Simulation summary

ScVO8Se2 (P2_1/c); DFT-r2SCAN; 3d-projected electron count per Sc site in the occupied bands 1.1; occupied Sc 3d band center relative to the valence band maximum -3.11 eV; 3d-projected electron count per V site in the occupied bands 2.9; occupied V 3d band center relative to the valence band maximum -3.23 eV; 4p-projected electron count per Se site in the occupied bands 2.0; occupied Se 4p band center relative to the valence band maximum -4.73 eV
In3BiTe4 (Immm); r²SCAN+rVV10; EFG Vzz (Bi) 13.5 ×10²¹ V/m²; asymmetry parameter η of the Bi EFG tensor 0.11; size of the Bi NMR quadrupolar coupling CQ 137 MHz; max. NQR freq. (Bi) 22.9 MHz
MgCePN (R-3m); r²SCAN shifted to the HSE06 gap; refractive index at 589 nm (E ⊥ c) 4.42; refractive index at 589 nm for light polarized along c 4.65
InZn6Y2 (P-3m1); DFT-r2SCAN; Im ε_inter at ħω = 0.5 eV 92; Im ε_inter at ħω = 0.75 eV 59; Im ε_inter at ħω = 1 eV 44; Im ε_inter at ħω = 1.25 eV 31; Im ε_inter at ħω = 1.5 eV 23; Im ε_inter at ħω = 2 eV 16
GaCuCl4 (P-42c); DFT-r2SCAN; size of the Ga NMR quadrupolar coupling CQ 1.25 MHz; max. NQR freq. (Ga) 0.685 MHz; EFG Vzz (Cl) 16.5 ×10²¹ V/m²; asymmetry parameter η of the Cl EFG tensor 0.60; size of the Cl NMR quadrupolar coupling CQ 32.5 MHz; max. NQR freq. (Cl) 17.2 MHz
UK2Br2Cl4 (C2/m); r²SCAN+U; U-projected spin moment magnitude from a calculation with spin-orbit coupling 1.76 μ_B; net spin magnetic moment including spin–orbit interaction 1.90 μB per formula unit
Cu5YBa2S6 (C2/m); DFT-r2SCAN; B/G ratio 1.86; longitudinal sound velocity 4.54 km s⁻¹; shear-wave speed cs 2.55 km s⁻¹; Debye sound velocity vD 2.83 km s⁻¹; Debye characteristic temperature 310 K; κL,min 0.72 W/(m·K)
In2ScLa3 (Ibam); DFT-r2SCAN; average Bader volume of La 29.4 Å^3; average Bader volume of Sc 17.7 Å^3; average Bader volume of In 44.6 Å^3
CuAg5F8 (I-4); r²SCAN+U; net magnetic moment μ 0.14 μB per atom
TaTe3 (Cmcm); r²SCAN+rVV10; average Bader volume of Ta 15.1 Å^3; average Bader volume of Te 30.8 Å^3
AuSb2 (Pnnm); r²SCAN+rVV10; avg. Bader charge (Au) -0.68 e; avg. Bader charge (Sb) 0.34 e
AgGdBaSe3 (Cmcm); r²SCAN+rVV10; 4d-projected electron count per Ag site in the occupied bands 9.8; occupied Ag 4d band center relative to the valence band maximum -3.95 eV; 5p-projected electron count per Ba site in the occupied bands 6.0; occupied Ba 5p band center relative to the valence band maximum -12.84 eV; 5d-projected electron count per Gd site in the occupied bands 1.9; 4f-projected electron count per Gd site in the occupied bands 7.1
AlGa5Zn2 (Immm); DFT-r2SCAN (remark: metallic, and in good metals electrons carry most of the heat); B/G ratio 7.29; longitudinal sound velocity 3.53 km s⁻¹; shear-wave speed cs 1.20 km s⁻¹; Debye sound velocity vD 1.37 km s⁻¹; Debye characteristic temperature 160 K; κL,min 0.51 W/(m·K)
W2AgLaO8 (P-1); DFT-r2SCAN; average Bader volume of Ag 18.8 Å^3; average Bader volume of La 18.6 Å^3; average Bader volume of W 9.3 Å^3; average Bader volume of O 13.7 Å^3
OsCs6P4 (P6_3mc); r²SCAN+rVV10; Os-projected spin moment magnitude from a calculation with spin-orbit coupling 0.47 μ_B
NbTa2Ge6 (C222); DFT-r2SCAN; size of the Nb NMR quadrupolar coupling CQ 12.5 MHz; max. NQR freq. (Nb) 2.08 MHz